First-principles data

formula; space group; method; remark; calculated band gap [eV]; expt.
YNiSiH; P4/nmm; r2SCAN; -; 0.00; -
CuAlTeSe; I2_12_12_1; HSE06+D3; -; 1.92; -
CdPdTe; F-43m; PBE; -; 0.00; -
TlAsTeO6; P312; r2SCAN; -; 2.52; -
Ba3In2O5Cl2; I4/mmm; HSE06; -; 3.01; -
rubidium auride; Fm-3m; HSE06; -; 2.64; -
Cs2ZnO2; I4/mmm; r2SCAN; -; 2.52; -
lutetium monosilicide; Cmcm; PBE; -; 0.00; band gap = 0 eV (metallic, no gap)
dysprosium aluminate; R-3c; r2SCAN; 4f levels left out; 5.84; -
Pb3LaO4I; Cmcm; HSE06+D3; -; 3.14; -
Nowotny–Juza LiCdAs; -; HSE06; -; 0.74; -
La3SbAs2; P4/nmm; r²SCAN+rVV10; -; 0.00; -
3R delafossite YCuO2; -; DD-r²SCANH with spin-orbit coupling; -; 4.53; YCuO2 (phase not stated): optical gap = 3.5 eV
MgNiF6; R-3; DD-r²SCANH; -; 6.39; -
HgInIO6; P321; HSE06+D3; -; 1.86; -
Pt3B12S8; R-3m; HSE06; -; 0.71; -